Calculated properties

compound & space group & theory & result \\
\hline
BaPbHgCl$_{6}$ & No. 163 & r2SCAN+rVV10 & Hg–Cl nearest-neighbor distance 2.68 Å; Pb–Cl nearest-neighbor distance 2.88 Å; Ba–Cl nearest-neighbor distance 3.07 Å \\
UCm$_{4}$O$_{10}$ & No. 87 & r2SCAN meta-GGA & U–O nearest-neighbor distance 2.23 Å; d$_{NN}$(Cm–O) 2.33 Å \\